First-principles data

| formula | case | functional | remark | result |
|---|---|---|---|---|
| InGaZnO₄ (amorphous, surface OH: 6.9 nm⁻²) | band of the bend of OH bonded to Ga and In (the highest in wavenumber of 4 such; one mode per cell) at the reacting site after the step O-H* + WF6 → O-WF5* + HF, lateral cell size 1.2 nm² | rev-vdW-DF2 | not checked against measurements; one small patch, and a learned potential made the glass; the product may have lower forms | surface-normal component of the infrared intensity per cell 3.6 km/mol |
| β-phase Si₃N₄ (0001) surface with areal densities of 6.0 NH₂/nm² and 6.0 NH/nm² | band of the symmetric N-H stretch of weakly hydrogen-bonded NH2 bonded to Hf and Si (the lower in wavenumber of 2 such; one mode per cell) at the reacting site after the step N-HfCl2(NH2)* + NH3 → N-HfCl(NH2)2* + HCl (earlier: HfCl4 binds at N-H and loses Cl as HCl, then NH3 replaces the grafted group's Cl with NH2, releasing HCl), lateral cell size 1.5 nm² | GGA-PBEsol | not checked against measurements; the product may have lower forms | surface-normal component of the infrared intensity per cell 32 km/mol |
| bare Mo(110) surface | band of the rock of CH3 bonded to Mo and Si (mixed with the rock of CH3 bonded to Si; the higher in wavenumber of 2 such; one mode per cell) at the reacting site before the step F* + SiMe3* → SiMe3F (earlier: SiMe3F dissociates at its bond to F), lateral cell size 1.1 nm² | rev-vdW-DF2 | not checked against measurements | surface-normal component of the infrared intensity per cell 29 km/mol |
| AlN(10-10), with one OH on each top Al and one H on each top N | band of the antisymmetric deformation of CH3 bonded to Si (6 modes per cell) at the reacting site after the step O-H* + SiMe3(NMe2) → O-SiMe3* + HNMe2, 0.9 nm² cell | GGA-PBEsol | not checked against measurements; the product may have lower forms | surface-normal component of the infrared intensity per cell 6.8 km/mol |
| low-cristobalite SiO₂(101) (single-silanol coverage: 4.9 nm⁻²) | band of the O-H stretch of OH bonded to Hf and Si (one mode per cell) at the reacting site after the step O-HfCl2(OH)* + H2O → O-HfCl(OH)2* + HCl (earlier: HfCl4 binds at O-H and loses Cl as HCl, then H2O replaces the grafted group's Cl with OH, releasing HCl), lateral cell size 1.6 nm² | r²SCAN+rVV10 | not checked against measurements; the product may have lower forms | surface-normal component of the infrared intensity per cell 7.0 km/mol |
| HfO₂ (amorphous, surface OH: 6.7 nm⁻²) | band of the bend of OH bonded to two Hf (mixed with the symmetric Hf-O stretch of OH bonded to two Hf; the 5th highest in wavenumber of 5 such; 2 modes per cell) at the reacting site before the step O-H* + MoO2Cl2 → O-MoO2Cl* + HCl, lateral cell size 1.2 nm² | GGA-PBEsol | not checked against measurements; one small patch, and a learned potential made the glass; less sure, as it couples to atoms that were held | surface-normal component of the infrared intensity per cell 23 km/mol |
| bare Ru(0001) surface | band of the C-O stretch of O bonded to C and Ru (the lower in wavenumber of 2 such; one mode per cell) at the reacting site before the step W(CO)5* → W(CO)4* + CO* (earlier: W(CO)6 dissociates at its bond to CO), lateral cell size 1.0 nm² | GGA-PBEsol | not checked against measurements | surface-normal component of the infrared intensity per cell 1.7 km/mol |
| Si(110), with one H on each top Si atom | band of the bend of SiH bonded to three Si (24 modes per cell), 1.3 nm² cell | rev-vdW-DF2 | not checked against measurements | surface-normal component of the infrared intensity per cell 16 km/mol |
| (0001)-oriented α-Al₂O₃ with a hydroxylated surface (15.3 bridging OH sites/nm²) | band of the umbrella of CH3 bonded to C (one mode per cell) at the reacting site after the step O-H* + Si(nPr)Cl3 → O-Si(nPr)Cl2* + HCl, lateral cell size 1.4 nm² | GGA-PBEsol | not checked against measurements; the product may have lower forms; rough, from few k-points | per-cell infrared absorption intensity summed over x and y in the surface plane 3.9 km/mol |
| H/Ge(110) (H-capped everywhere but the reacting site) | band of the bend of GeH bonded to three Ge (4 modes per cell) beside the reacting site before the step H2S(g) → SH* + H* (at two bonded surface atoms (bare Ge and bare Ge)), lateral cell size 1.4 nm² | GGA-PBEsol | not checked against measurements | surface-normal component of the infrared intensity per cell 1.9 km/mol |
| bare Ir(111) surface | band of the scissor of NH2 bonded to two Ir (2 modes per cell) at the reacting site after the step N2H4 → NH2* + NH2* (N2H4 dissociates at its N-N bond), lateral cell size 1.0 nm² | GGA-PBEsol | not checked against measurements; the product may have lower forms | surface-normal component of the infrared intensity per cell 66 km/mol |
| bare Rh(111) surface | band of the antisymmetric Mo-F stretch of F bonded to Mo and Rh (the higher in wavenumber of 2 such; one mode per cell) at the reacting site after the step MoF6 → MoF5* + F*, lateral cell size 1.0 nm² | GGA-PBEsol | not checked against measurements; the product may have lower forms | surface-normal component of the infrared intensity per cell 0.0 km/mol |